Calculated properties

At the r²SCAN+D3(BJ) level, ordered Al0.5Ga0.5B5N5As (P1, #1) (remark: doubtful: the cells may differ in a second way, such as a distortion that only some of them made, so their differences needn't come from the stated change) shows an energy of mixing from AlB5N5As and GaB5N5As in the Cm structure of -6.402 meV/atom.